Calculations on In_Hf near the a-HfO2/a-InGa3Zn2O8 interface (d = 0.6 Å from interface 2 into a-HfO2, local coordination 6 × O) with TASK (remark: one site in one model; a metastable level in HSE06; includes a wider rearrangement of the stack; involves a charge at which the stack's own anions bond to each other; not converged with the cell's size; the same calculation in HSE06 missed its lab check) yield a thermodynamic transition level ε(+1/0) relative to the valence band maximum of amorphous InGa3Zn2O8 of 1.23 eV. Calculations on Zn_Al near the a-Al2O3/a-InGa3Zn2O8 interface (d = 0.2 Å from interface 1 into a-InGa3Zn2O8, local coordination 5 × O) with HISS (remark: one site in one model; a metastable level in HSE06; involves a charge at which the stack's own anions bond to each other; the same calculation in HSE06 missed its lab check) yield a thermodynamic transition level ε(+1/0) relative to the valence band maximum of amorphous InGa3Zn2O8 of 1.92 eV.